First-principles data

compound & system & theory & net unpaired spin inside the atomic Voronoi polyhedron [electrons] \\
\hline
low quartz (silicon(IV) oxide) & Al$_{Si}$–S$_{O}$ complex, charge 0, spin 1/2, about C1 symmetry, nucleus: Si with 3 O at 1.59 to 1.60 Å and 1 S at 2.12 Å, 2.12 Å from the atom with the most spin & DD-PBE0 on HSE06 geometries & 0.007 \\